DFT results

BaCa19 (P4/mmm) | r2SCAN | EFG Vzz (Ba): 0.52 ×10²¹ V/m² | ηQ(Ba): 0.00 | absolute value of the nuclear quadrupole coupling constant of barium: 2.97 MHz | max. NQR freq. (Ba): 1.48 MHz
Ca3LaPd8 (R3m) | r2SCAN | mean atomic volume: 19.1 Å³ per atom
C41H35FeNP2 (P1) | HSE06 | calculated lowest direct bandgap: 3.41 eV | calculated band gap in the presence of spin-orbit coupling: 3.38 eV
Ta5Si3N (P63/mcm) | r2SCAN | enthalpy of formation: -0.75 eV per atom
MgRhIn (P42/mmc) | r2SCAN | stiffness matrix element C11: 174 GPa | stiffness matrix element C12: 46.1 GPa | stiffness matrix element C13: 51.7 GPa | stiffness matrix element C33: 226 GPa | stiffness matrix element C44: 46.2 GPa | stiffness matrix element C66: 29.9 GPa
Mn5O9F (P1) | r²SCAN+U+rVV10 | mean atomic volume: 10.7 Å³ per atom
RhAsTe (P213) | r2SCAN | n-type DOS effective mass: 4.7 m0 | conduction-band effective DOS at 300 K: 2.6e+20 cm^-3 | energy separation between the two lowest conduction bands: 0.00 eV | hole effective mass: 0.32 m0 | m*_DOS,h: 1.7 m0 | Nv at 300 K: 5.5e+19 cm^-3
MnGa2Br4Cl4 (C2/m) | r²SCAN+U+rVV10 | E above hull: 5 meV/atom | mass per unit volume: 3.53 g/cm³
Ti2Fe2Zn (Immm) | r2SCAN | μ_Ti: -0.77 Bohr magnetons | μ_Fe: 1.90 Bohr magnetons
Fe2Ga9 (P21/c) | r2SCAN | slope of ln(magnetic moment) vs. ln(volume): 3.48 | inverse volume compressibility: 76.9 GPa
Ag3PO4 (C2/c) | GW (G₀W₀@r²SCAN) | calculated band gap: 2.07 eV
CaHf2WO8 (Cmmm) | r2SCAN | stiffness matrix element C11: 445 GPa | stiffness matrix element C12: 26.1 GPa | stiffness matrix element C13: 138 GPa | stiffness matrix element C22: 381 GPa | stiffness matrix element C23: 112 GPa | stiffness matrix element C33: 403 GPa
Nb4C2SbAs (P-6m2) | r2SCAN | worst-axis ρ0λ: 13.7 ×10⁻¹⁶ Ω m²
Sc2ZrIn3 (P4/mmm) | r2SCAN | ωp: 3.81 eV | r.m.s. Fermi speed: 4.57 ×10⁵ m/s | ρ·λ: 16.8 ×10⁻¹⁶ Ω m² | minimum plasma frequency: 2.99 eV | ħω_p (max): 4.16 eV | best-axis ρλ: 14.2 ×10⁻¹⁶ Ω m²
CeDyS3 (Pnma) | r2SCAN | average Ce Bader charge: 1.88 e | average Dy Bader charge: 1.96 e | average S Bader charge: -1.28 e
KSrGeCl5 (C2/c) | r²SCAN+rVV10 shifted to the HSE06 gap | n∞: 1.74 | ion-clamped dielectric constant: 3.04 | index of refraction n for 589 nm light: 1.78 | birefringence Δn at long wavelengths: 0.075 | birefringence Δn at 589 nm: 0.087 | Abbe number Vd: 26